DFT results

Crystal & Symmetry & System & Theory & Remark & Result \\
\hline
YScSeS & Pm & - & r²SCAN & - & density of states within about 0.4 eV of the Fermi level 0.394 states/eV per atom; highest zone-centre vibration of the computed cell 331.4 cm⁻¹; energy of mixing from YScSe2 and YScS2 in the R3m structure 7.550 meV/atom \\
InAlZnZr & Pmmm & - & LDA & - & density of states within about 0.4 eV of the Fermi level 0.284 states/eV per atom \\
WLuO$_{4}$ & P2/c & - & GGA-PBEsol & - & density of states within about 0.4 eV of the Fermi level 0.428 states/eV per atom \\
ReSeS (rhenium sulfide selenide) & P2/m & - & rVV10 & - & density of states within about 0.4 eV of the Fermi level 0.379 states/eV per atom; shear modulus (Hill average) 27.81 GPa; Young's modulus (Hill average) 71.35 GPa; Poisson's ratio (Hill average) 0.283 \\
GaCu$_{2}$Pt$_{3}$ & P2/m & - & LDA & - & density of states within about 0.4 eV of the Fermi level 0.391 states/eV per atom \\
Cd$_{7}$S$_{2}$Se$_{2}$Te$_{3}$ & C2/m & - & GGA-PBEsol & - & density of states within about 0.4 eV of the Fermi level 0.246 states/eV per atom \\
CdAgAu$_{2}$ & P4/mmm & - & r²SCAN & - & density of states within about 0.4 eV of the Fermi level 0.274 states/eV per atom; highest zone-centre vibration of the computed cell 145.3 cm⁻¹ \\
Au$_{5}$Cr & Pmmm & - & GGA-PBEsol & doubtful: it relaxed to a cell whose proportions differ from the given one's by over 8% & density of states within about 0.4 eV of the Fermi level 0.415 states/eV per atom; largest spin moment on one atom 3.662 μB \\
monoclinic Al6WMoTi4 & C2/m & - & GGA-PBEsol & - & density of states within about 0.4 eV of the Fermi level 0.610 states/eV per atom \\
MnCN$_{2}$ (manganese carbodiimide) & P$\bar{6}$m2 & cell parameters taken from FeCN$_{2}$ & optPBE-vdW & - & density of states within about 0.4 eV of the Fermi level 0.296 states/eV per atom; largest spin moment on one atom 4.172 μB \\
ReMnSrBa$_{2}$O$_{8}$ & R3m & - & GGA-PBEsol & - & density of states within about 0.4 eV of the Fermi level 0.433 states/eV per atom; spin polarisation near the Fermi level 77.53 %; highest zone-centre vibration of the computed cell 871.9 cm⁻¹; largest spin moment on one atom 1.933 μB \\
MoCrNb & Imma & - & OFR2 & - & density of states within about 0.4 eV of the Fermi level 1.105 states/eV per atom; energy of mixing from NbCr2 and NbMo2 in the Fd-3m structure 31.56 meV/atom \\